First-principles data

With r2SCAN+rVV10, we obtain for the reaction [C6H6N]* + MoCl5 → Cl* + [C6H6N]MoCl4 at a full inhibitor layer of aniline (bound by aniline → C6H6N* + ½ H2; 4.3 per nm²) on bare (110) face of NiAl (simulation cell cross-section 0.92 nm²) (remark: not checked against measurements; a lower path may exist; from a constrained structure, not a true saddle; the top may be a constrained point on the way into the layer) an apparent activation energy relative to the separated reactants of 0.89 eV. With rev-vdW-DF2//r2SCAN+rVV10, we obtain for the reaction [C2F3O2]* + HfCl4 → Cl* + [C2F3O2]HfCl3* at a full inhibitor layer of CF3COOH (bound by CF3COOH → C2O2F3* + ½ H2; 6.1 per nm²) on clean Cu(111) (simulation cell cross-section 1.48 nm²) (remark: not checked against measurements; the top may be a constrained point on the way into the layer) an apparent activation energy relative to the separated reactants of 1.61 eV. Calculations on the reaction O-H* + Ru(tmm)(CO)3 → O-Ru(CO)3(tmm·H)* (Ru(tmm)(CO)3 = tricarbonyl(trimethylenemethane)ruthenium) at a full inhibitor layer of aniline (bound by aniline + OH* → C6H6N* + H2O; 4.2 per nm²) on a-HfO2 with an OH site density of 6.7 sites/nm² (simulation cell cross-section 1.19 nm²) with rev-vdW-DF2//r2SCAN+rVV10 (remark: not checked against measurements; from a constrained structure, not a true saddle; one patch of a glass that a learned potential made) yield an apparent activation energy relative to the separated reactants of 4.25 eV, an E_a from the adsorbed state of 4.68 eV and a shift of the transition-state energy by the inhibitor, inhibited less uninhibited surface, each at its best site of 3.72 eV. Calculations on the reaction N-[C4H8O]* + HfI4 → N-HfI3* + [C4H8O]I* at a full inhibitor layer of butanal (bound by butanal → C4H8O*; 0.9 per nm²) on a-Si3N4 with 4.3 NH2/nm² and 4.3 NH/nm² (simulation cell cross-section 1.16 nm²) with r2SCAN+rVV10 (remark: not checked against measurements; an unconfirmed saddle; its edge-sharing tetrahedra may be unusually reactive; one patch of a glass that a learned potential made; the slab has a lower form) yield an apparent activation energy relative to the separated reactants of -0.65 eV and an E_a from the adsorbed state of 1.11 eV.